Sr2CdTeO6 (space group C2/m), neutral Li interstitial, 30-atom cell, from the pure elements | r²SCAN | formation energy: 0.8 eV